When an N dangling bond (backed by two Si) with added H near the interface of SiO2 on Si3N4 (model 2) (5.1 Å into the amorphous Si3N4 from interface 1) is calculated with DFT-r2SCAN (remark: one site in one model; shallow levels aren't counted; a lower structure may be missing), the stable charge across the gap of amorphous Si3N4 is 0.00 e.